Calculated properties

| Crystal | System | Theory | Remark | Mass-weighted displacement ΔQ between the charge states (+1/0) [amu^½ Å] | Largest displacement of an atom between the charge states (+1/0) [Å] |
|---|---|---|---|---|---|
| zinc monoxide (ZnO) | Ir_Zn center, total magnetic moment 2 μB for q = +1 and 3 μB for q = 0 | r2SCAN | one charge would lose its carrier to a band | 11.11 | 0.86 |